Calculated properties

We ran PBEsol on Cd1 Se1 (#160) (uniaxially strained by -3% along [1-100]) (remark: without LO-TO splitting) and found that its maximum zone-center phonon frequency (no LO-TO splitting) is 199 cm^-1.
We ran PBEsol on Pt1 Te2 Ti6 (#189) (remark: without LO-TO splitting) and found that its maximum zone-center phonon frequency (no LO-TO splitting) is 308 cm^-1.
When Na1 Se1 Te1 Y1 (#24) is calculated with SevenNet-0 (machine-learned potential) (remark: without LO-TO splitting), the maximum zone-center phonon frequency (no LO-TO splitting) is 209 cm^-1.
When Au2 Hf1 Rb2 S4 (#21) (at the lattice parameters of Rb2Ag2HfS4) is calculated with HISS+SOC (remark: without LO-TO splitting), the maximum zone-center phonon frequency (no LO-TO splitting) is 374 cm^-1.